First-principles data

r2SCAN gives Sn$_{3}$InN (Pm$\bar{3}$m, no. 221) a density of states within about 0.2 eV of the Fermi level of 0.488 states/eV per atom.
r²SCAN+SOC predicts that CrIr3 (Pm-3m) (+1.5% uniaxial strain along [111], other dimensions held) has a density of states within about 0.2 eV of the Fermi level of 0.704 states/eV per atom, a largest spin moment on one atom of 2.506 μB and a largest orbital moment on one atom, in size of 0.082 μB.